r²SCAN predicts that orthorhombic Y3RuGe2 (Pnma, orthorhombic) has a ρλ product along the least favorable axis of 116 ×10⁻¹⁶ Ω m².